DFT results

HLE17 gives a (111) film of Cu2P (about 12 Å thick, with Ir for the outermost Cu) a density of states within about 0.2 eV of the Fermi level of 0.485 states/eV per atom.
DFT-LDA gives the (001) surface of Ca3VN3 [Cmcm] (7.5 Å film) (remark: doubtful: the gap is so narrow that the bands may be crossed or inverted) a theoretical smallest direct gap of 0.115 eV.
evGW0@r2SCAN predicts that MgP<sub>4</sub> [P2<sub>1</sub>/c] has a theoretical band gap of 1.4 eV.
r2SCAN meta-GGA gives La<sub>2</sub>YGa<sub>3</sub>N<sub>6</sub> [C2] a hole mass (harmonic mean over directions) of 1.499 m_e and an energy of mixing from LaGaN2 and YGaN2 in the P3121 structure of 3.772 meV/atom.
OFR2 predicts that P substituting for S (site 2 of 2) in Pt<sub>3</sub>S<sub>2</sub>Se<sub>2</sub>Te<sub>2</sub> [P3m1] (1 in every 8 substituted) has a density of states within about 0.4 eV of the Fermi level of 0.285 states/eV per atom.
r2SCAN+SOC predicts that Pd<sub>6</sub>ZnIn<sub>5</sub> (010) [C2/m] (t<sub>film</sub> = 13.7 Å) has a theoretical band gap of 0.0 eV.
r2SCAN-L gives NbRuPt2 [P4/mmm] (remark: doubtful: it includes the strain energy of another functional's geometry) a formation energy of -0.5 eV/atom.
PET-OMAD-S (machine-learned potential) gives RuPS (001) [P2<sub>1</sub>/c] (t<sub>film</sub> = 10.8 Å) a surface energy of 1.0 J/m2.
AM05 gives Nb<sub>3</sub>Mo<sub>3</sub>Pt<sub>2</sub> [R32] (remark: doubtful) a density of states within about 0.4 eV of the Fermi level of 1.121 states/eV per atom.
MS1 predicts that a neutral vacant Al site in ordered Ti<sub>2</sub>Ga<sub>0.5</sub>Al<sub>0.5</sub>N [P-6m2] (supercell size: 32 atoms) has a density of states within about 0.4 eV of the Fermi level of 0.487 states/eV per atom.
r2SCAN+SOC predicts that Zr<sub>5</sub>GeSb<sub>3</sub> [P6<sub>3</sub>/mcm] has a density of states within about 0.4 eV of the Fermi level of 0.450 states/eV per atom.
DFT (PBEsol) gives a (110)-cut slab of Ni<sub>2</sub>CuSb (film thickness ~10 Å) a work function of 4.7 eV.
rev-vdW-DF2 gives LaPd<sub>2</sub>GaGe (100) [P4/nmm] (t<sub>film</sub> = 8.6 Å) a density of states within about 0.2 eV of the Fermi level of 0.582 states/eV per atom.
HSE06 hybrid DFT gives the neutral H interstitial in La<sub>3</sub>IrAu [Cmcm] (30-atom supercell, elemental reference states) (remark: doubtful: it includes the strain energy of another functional's geometry) a formation energy of -0.7 eV.
r2SCAN+rVV10 gives RuSn4 [Ccce] (remark: doubtful) a density of states within about 0.2 eV of the Fermi level of 0.469 states/eV per atom.
r2SCAN+D3(BJ)-ATM predicts that Au substituting for Pd (next to 4 Cu, 4 Mg and 6 Pd) in Mg<sub>4</sub>Pd<sub>5</sub>Cu [P4/mmm] (1 in every 20 substituted) has a substitution energy of 0.2 eV.